Computed values

When Ir_Hf in monoclinic HfO2 (charge 0, spin 1/2, about C1 symmetry, nucleus: Hf with 7 O at 2.05 to 2.29 Å, 3.35 Å from the atom with the most spin) is calculated with HSE (remark: hardly checked against measurements for such a metal; the isotropic part lacks core polarization), the ¹⁷⁷Hf HFC principal value A_ii (lowest in magnitude) is 11.1 MHz, the intermediate-magnitude principal value of the ¹⁷⁷Hf hyperfine tensor is 11.3 MHz and the hafnium-177 hyperfine interaction tensor eigenvalue farthest from zero is 13.6 MHz.
We ran HSE on V_O-La_Hf in hafnon (HfSiO4) (charge -2, spin 1/2, about Cs symmetry, nucleus: Hf with 8 O at 2.09 to 2.35 Å, 3.54 Å from the atom with the most spin) (remark: hardly checked against measurements for such a metal; the orbital term is left out, and may be large; the isotropic part lacks core polarization) and found that its ¹⁷⁷Hf HFC principal value A_ii (lowest in magnitude) is 9.88 MHz, its intermediate-magnitude principal value of the ¹⁷⁷Hf hyperfine tensor is 10.8 MHz and its hafnium-177 hyperfine interaction tensor eigenvalue farthest from zero is 11.0 MHz.
We ran HSE on Hf_Ga-Fe_Ga in β-Ga2O3 (charge +1, spin 5/2, on the Ga site with 6 O at a mean 2.00 Å and the Ga site with 6 O at a mean 2.00 Å, about C1 symmetry, nucleus: Hf with 6 O at 2.01 to 2.15 Å, part of the defect, 3.13 Å from the atom with the most spin) (remark: hardly checked against measurements for such a metal; the isotropic part lacks core polarization) and found that its ¹⁷⁷Hf HFC principal value A_ii (lowest in magnitude) is 1.26 MHz, its intermediate-magnitude principal value of the ¹⁷⁷Hf hyperfine tensor is 1.45 MHz and its hafnium-177 hyperfine interaction tensor eigenvalue farthest from zero is 1.70 MHz.